With r2SCAN, we obtain for Ti6In6P2N in C2/m an avg. distance from N to its 6 NNs of 2.107 angstrom and an avg. distance from P to its 6 NNs of 2.382 angstrom. Calculations on YSc2Hf3CN5 in Cm with r2SCAN yield an avg. distance from N to its 6 NNs of 2.301 angstrom and an avg. distance from C to its 6 NNs of 2.294 angstrom.